Computed values

Crystal  Space group  System  Theory  Remark  Result
wurtzite AlN doped with 16.7% In on the cation sites  -  (0001) film at +1% biaxial strain, one quasi-random Al40In8N48 cell, uniform polarization reversal through the layered hexagonal structure  DFT (LDA)  not checked against measurements  ferroelectric switching barrier 414.7 meV per formula unit; relative energy of the reversed state (initial state = 0, dopants not redistributed) 0.2 meV per formula unit; spontaneous polarisation along c, taken as half the switched charge 127.3 μC cm⁻²
the Si adatom on Nb/Si-terminated C40 NbSi2(11-20)  -  ideal cut, lowest-energy termination  r2SCAN + transition-state theory with r2SCAN vibrations  this method missed its lab check on pure metals' adatoms; this ideal face wouldn't be stable in equilibrium  log10 of the defect diffusion coefficient along [001] in cm²/s at 300 °C -14.3
BH3 adsorbed on Ni(111)  -  -  RPBE//rev-vdW-DF2  the same calculation in rev-vdW-DF2 missed its lab check on binding energies  adsorption Gibbs free energy ΔG$_{ads}$(T, p) at T = 200 °C and p = 10 Pa, harmonic approximation -0.47 eV; adsorption Gibbs free energy ΔG$_{ads}$(T, p) at T = 300 °C and p = 10 Pa, harmonic approximation -0.22 eV; adsorption Gibbs free energy ΔG$_{ads}$(T, p) at T = 400 °C and p = 10 Pa, harmonic approximation 0.02 eV
Al3Ni  Pnma  -  hybrid DFT (HSE06)  not checked against measurements  ρλ along the a axis at constant λ 18.3 ×10⁻¹⁶ Ω m²; ρ₀λ product along b (constant mean free path approximation) 12.4 ×10⁻¹⁶ Ω m²; ρλ along the c axis at constant λ 15.8 ×10⁻¹⁶ Ω m²; ρλ averaged over directions at constant λ 15.1 ×10⁻¹⁶ Ω m²
the gas-phase dissociation CuCl(NCMe) → CuCl + MeCN  -  NCMe: acetonitrile  B2GP-PLYP-D3(BJ)//ωB97X-D3(BJ)  not checked against measurements  bond dissociation energy D_0 1.90 eV
the reaction CHC* → C2* + H* on Ru(10-15)  -  -  RPBE//rev-vdW-DF2  -  transition-state energy relative to the adsorbed reactant 0.81 eV
tetragonal Mo$_2$N (dimolybdenum nitride)  I4$_1$/amd, tetragonal  suspended 0.55 nm diameter [110]-oriented nanowire, 12 atoms per repeat, as Mo8N4, 300 K, current along the wire  RPBE on rescaled r2SCAN geometries  not checked against measurements; partly reconstructed from the ideal cut; functionals differ widely on its moments; its moments gain little, and may vanish with more k-points  Sharvin conductance at a Fermi-level offset of -0.2 eV 0.821 G₀; Sharvin conductance at a Fermi-level offset of -0.1 eV 1.28 G₀; Sharvin conductance at a Fermi-level offset of +0.1 eV 1.02 G₀; Sharvin conductance at a Fermi-level offset of +0.2 eV 0.789 G₀
beta-silicon nitride  -  antimony-on-nitrogen substitution, on the N site with 3 Si neighbours at a mean 1.74 Å, net spin 0 μB at charge +2 and 1 μB at charge +1, in a metastable form at charge +2  HISS + one-dimensional multiphonon theory with HSE06 coupling  it has rearranged away from the named sites; one charge is never the lowest (negative U); depends on where the coupling is taken; such values missed their lab check badly, and real capture can be far faster  direct nonradiative multiphonon hole capture cross section at T = 300 K, initial charge state +1 7.8e-21 cm²
substitutional Gd_Hf defect at the (110) 180° domain wall of Pca2_1 Hf$_{0.5}$Zr$_{0.5}$O$_2$  -  with the tetragonal pattern reversed and the polar layers in register, cations ordered in planes that alternate along c, charge -1, defect at (0.5, 0.5, 0) of the non-polar parent's cell, one defect per 74 Å² of wall, wall moving with oxygen crossing the cation plane  HSE06 on r2SCAN+rVV10 geometries  not checked against measurements; depends on the cell's width  pristine-wall migration barrier for the same area of wall 0.283 eV
polar Pca2₁ HfO$_2$ containing Sr on 3.12% of cation sites together with compensating O-site vacancies on 1.56% of O sites  -  (111) film at +1% biaxial strain, one quasi-random Hf31SrO63 cell, uniform polarization reversal through the tetragonal structure  r2SCAN+rVV10  the tetragonal structure is distorted  anion switching displacement relative to the cations (mean) 0.517 Å; effective charge of an anion over its travel -1.95 e
SiH$_4$ on the (101) surface of α-cristobalite SiO$_2$ carrying 4.9 Si–H groups per nm²  -  coverage 0.61 per nm², intact  r2SCAN+rVV10  -  shortest nonbonded Si···O distance between adsorbate Si and surface O 3.36 Å; largest Si-H bond length change upon adsorption 0.002 Å
neutral Ne atom interacting with a neutral Zr atom in vacuum  -  lowest electronic state found  scalar-relativistic r2SCAN  -  E(next) − E(lowest) for the electron configurations found at R = 0.6 Å 0.76 eV; E(next) − E(lowest) for the electron configurations found at R = 0.7 Å 0.90 eV; E(next) − E(lowest) for the electron configurations found at R = 0.8 Å 0.14 eV; E(next) − E(lowest) for the electron configurations found at R = 0.9 Å 0.24 eV; E(next) − E(lowest) for the electron configurations found at R = 1 Å 0.68 eV; E(next) − E(lowest) for the electron configurations found at R = 1.1 Å 0.76 eV